Computed values

| compound | space group | case | method | remark | surface energy [J/m²] |
|---|---|---|---|---|---|
| orthorhombic CaPb23O24(001) | Amm2 | - | r2SCAN+rVV10 | - | 0.2 |
| monoclinic Cu2VO3(AsO4) | Cm | (110) surface | r2SCAN+U+rVV10 | may be polar | 0.7 |
| orthorhombic TmAuGa2(041) | Cmcm | - | r²SCAN | - | 1.1 |
| Bi4MgO9 | P2/c | (010) surface | r²SCAN | - | 0.5 |
| SrNdCrO4 | I4mm | (100) surface | r²SCAN | - | 1.4 |
| Nd5Pd2Bi | I4/mcm | (102) surface | r²SCAN | - | 0.9 |
| hexagonal Hf5Al3N(21-32) | P63/mcm | - | r²SCAN | - | 2.1 |
| orthorhombic Ti2Si3(111) | Fmmm | - | r²SCAN | - | 1.5 |
| hexagonal ErPt5(21-31) | P6/mmm | - | r²SCAN | - | 1.6 |
| rhombohedral NaSc3Se4(01-18) | R-3m | - | r2SCAN+rVV10 | - | 0.6 |
| orthorhombic In3AsO7(221) | C2221 | - | r²SCAN | - | 1.3 |
| tetragonal Pr2CuGa7(113) | P4mm | - | r²SCAN | - | 0.9 |
| triclinic Ca7NbSi2N9(2-15) | P-1 | - | r²SCAN | - | 1.0 |
| CaCu3Se3 | R-3 | (0001) surface | r²SCAN | - | 0.4 |
| trigonal FeNiCuGe2(01-11) | P3m1 | - | r²SCAN | - | 1.2 |
| Nb6Si5 | Ibam | (101) surface | r²SCAN | - | 2.1 |